Simulation summary

ωB97X-D3(BJ) run on encounter complex in the gas-phase protolytic reaction of BBr3 with PH3 yielding BBr2PH2 and HBr, spin-zero state finished: B–Br distance (bond broken in the reaction) = 1.98 Å, MBO(B–Br) for the bond broken during the reaction = 1.17, H–P distance (bond broken in the reaction) = 1.40 Å, MBO(H–P) for the bond broken during the reaction = 0.94, boron–phosphorus distance for the bond that the reaction forms = 1.94 Å, bond order (Mayer) of the B–P bond formed on going from reactants to products = 0.88